DFT results

Crystal & System & Functional & Remark & Result \\
\hline
monoclinic HfO$_2$ & Ti atom occupying a Hf lattice site paired with an interstitial N atom (Ti$_\text{Hf}$–N$_\text{i}$), μ$_{tot}$(q = +3) = 0 μB, μ$_{tot}$(q = +2) = 1 μB, q = +3 in a metastable atomic configuration & r²SCAN & from an extrapolated curve; such barriers missed their lab check, and real ones can be far lower & classical capture barrier from the configuration-coordinate curves (electron capture at charge +3) 1.79 eV \\
one V atom on free-standing monolayer h-BN with a 21.8° tilt boundary of pentagons and heptagons, with N-N bonds & - & r2SCAN+rVV10 & this method missed its lab check & binding energy (at its deepest site, against the free atom, positive if bound) 2.79 eV; energy relative to the free atom (at the transition state for passing through) 0.01 eV; energy relative to bulk V (at its deepest site) 2.12 eV; energy relative to bulk V (at the transition state for passing through) 4.92 eV; energy relative to an adatom on the pristine sheet (at its deepest site) -2.13 eV; energy relative to an adatom on the pristine sheet (at the transition state for passing through) 0.68 eV \\